First-principles data

We ran ωB97M-V//ωB97X-D3(BJ) on the gas-phase insertion WCl5 + SiHCl → W(SiHCl2)Cl4 (remark: this method missed its lab check on transition metals' reaction enthalpies; strong spin-orbit coupling is left out; the bond is only partly broken in the product) and found that its ΔH_rxn at 298 K is -213.7 kJ mol⁻¹, its Δ_rG(100 °C, 1 bar) is -151.7 kJ mol⁻¹, its Δ_rG(200 °C, 1 bar) is -134.9 kJ mol⁻¹, its Δ_rG(300 °C, 1 bar) is -118.2 kJ mol⁻¹ and its Δ_rG(400 °C, 1 bar) is -101.6 kJ mol⁻¹.
We ran r²SCAN on r²SCAN+rVV10 geometries on a C atom (bonded to 3 H and C; C-C 1.50 Å) of intact adsorbed acetylacetone (enol) on aminated (001)-oriented monoclinic HfO2 with surface densities of 3.8 nm⁻² for bridging NH2 and 3.8 nm⁻² for bridging OH (surface coverage 0.95 nm⁻²) (remark: the surface is metastable, as it has a lower form; at best metastable, as a reacted form is lower) and found that its ground-state Bader charge of C is 0.02 e, its Bader atomic charge q(C) in the core-hole final state, hole charge counted is -1.13 e and its gain in QTAIM electron population of the adsorbate due to the core hole (exaggerates the charge transfer) is 0.10.
When a short-circuited Pt(111)/wurtzite Al0.67Sc0.33N(0001)/Pt(111) capacitor (8 cation planes thick, ordered alloy with zigzag chains of the rarer cation, fcc Pt strained to fit the film, abrupt single-domain model, with Ti in place of the metal of the electrode's first plane at its top interface, at the bottom electrode) is calculated with RPBE on r²SCAN+rVV10 geometries (remark: the same calculation in r2SCAN+rVV10 missed its lab check; an electrode reconstructed; includes any change in the interface's bonding), the change in electron barrier height on polarisation reversal (pointing away from the electrode minus towards it) is -0.55 eV.
When a S–Mg defect pair (S_O–Mg_Ga) in monoclinic Ga2O3 (charge 0, spin 1/2, on the O site with 3 Ga at a mean 1.91 Å and the Ga site with 6 O at a mean 2.00 Å, about C1 symmetry, nucleus: Mg with 5 O at 1.97 to 2.14 Å and 1 S at 2.55 Å, part of the defect, 2.55 Å from the atom with the most spin) is calculated with PBEsol on HSE06 geometries (remark: this charge is never the stable one), the ²⁵Mg nuclear quadrupole coupling constant is 6.10 MHz and the atomic spin population (Voronoi partitioning) is 0.032 electrons.
We ran DFT (r2SCAN) on an O atom (bonded to 2 Ga and 2 Zn; 3.99 Å from the defect) at interstitial H (charge +1; as a hydroxyl; nearest metals Zn at 2.4 Å, Zn at 2.5 Å, Ga at 2.6 Å, Zn at 2.7 Å and Ga at 3.4 Å) in a-GaZnO (Ga:Zn = 1:2) (remark: not checked against measurements; a learned potential made the glass; includes a lasting rearrangement of the glass; without the cell's charged background, about 0.2 eV higher per unit of positive charge; with the core hole its sign may differ) and found that its initial-state ΔBE(O 1s) vs. the O mean in the defect-free film is 0.66 eV and its ΔE_B(O 1s, initial state) with respect to the same site in the defect-free cell is -0.06 eV.
When a superlattice of alternating (110) layers of perovskite BaTiO3 and BaZrO3 (2 and 2 cation planes in turn, stress-free, space group Pma2, pseudocubic axes a ≤ b) is calculated with PBEsol on r²SCAN+rVV10 geometries (remark: not checked against measurements), the mean Born dynamical charge of zirconium in the a direction is 6.55 e, the site-averaged b-axis Born effective charge of zirconium is 6.55 e, the mean Z*_cc(Zr) is 6.12 e, the mean Born dynamical charge of oxygen in the a direction is -3.06 e, the site-averaged b-axis Born effective charge of oxygen is -3.06 e and the mean Z*_cc(O) is -2.79 e.
We ran ωB97X-D3(BJ) on gaseous CoCl2(thf)⁻ (triplet, in loosely held pieces, anion of: dichloro(tetrahydrofuran)cobalt) and found that its zero-point energy is 3.286 eV.
When Mn-substituted In2O3 (Ia-3, 3.12% of In atoms replaced, dopant density 9.5×10²⁰ cm⁻³) (periodic supercell, dopant charge state q = 0, site next to 6 O, undoped r2SCAN cell parameters, site point group 2, SOC not included) is calculated with DFT (r2SCAN) (remark: not checked against measurements; another form is close in energy, and other methods may prefer it), the doping-induced energy shift of the lowest VBM sublevel, majority spin is -0.050 eV, the spectral weight of the lowest level of the split valence band edge (majority spin) is 12 %, the doping-induced shift of the second-lowest level of the split valence band edge (majority spin) is 0.012 eV, the spectral weight of the second-lowest VBM-derived level (majority spin) is 71 %, the shift on doping of the third-lowest level into which the valence band edge splits, majority spin is 0.213 eV and the percentage spectral weight of the third-lowest split VBM level, majority-spin channel is 10 %.
We ran harmonic transition-state theory on rev-vdW-DF2 on H loss from SiH2I2* to give SiHI2* and H* on the Si-terminated (112) facet of tetragonal-phase MoSi2 already carrying 5.6 I adatoms per nm² (simulation cell of 1.24 nm² in the surface plane) (remark: this method missed its lab check on clean surfaces' barriers; the barrier may be far too high, as the path may not begin at the reactant's lowest pose; the surface itself rearranges; the layer rearranges into a higher form than its reference, and a lower one may exist; the search may have missed a lower arrangement of the layer) and found that its log10 of the unblocked reaction probability per gas-surface encounter at 300 °C (no blocking by the layer) is -12.1.
We ran ωB97M-V/SMD//B3LYP-D4 with no outer waters on the aqueous conversion of [Cd(C2H3N3)2(H2O)4]²⁺ (octahedral, singlet, ligand bound by 2 ring N, protonated at ring N ×2) to [Cd(C2H3N3)2(H2O)3]²⁺ (trigonal bipyramidal, singlet, ligand bound by 2 ring N, protonated at ring N ×2) (balanced by liquid water; ligand, in any protonation state: 1,2,4-triazole) (remark: not checked against measurements) and found that its standard free energy change ΔG° at 25 °C is 11.9 kJ mol⁻¹.
We ran rev-vdW-DF2 on an ordered monolayer of the amine C6H7N (R-NH2 → RNH2*, R = phenyl) on unpassivated (10-10) face of wurtzite ZnO (areal density 2.39 nm⁻², 2-molecule supercell) (remark: this kind of calculation missed its lab check; such tilts were far too large) and found that its mean chain tilt from the substrate normal is 63.5 degrees.
When NH3* → NH2* + H* on Mo(110) precovered with 3.6 PF3/nm² (simulation cell of 1.12 nm² in the surface plane) is calculated with rev-vdW-DF2, the stretched N-H bond length in the TS geometry (bond breaking) is 1.35 Å, the imaginary frequency of the transition state (magnitude, rigid slab) is 1287 1/cm, the net QTAIM charge on the adsorbate in the transition state is -0.23 e and the E_ZPE(TS) − E_ZPE(IS) is -0.19 eV.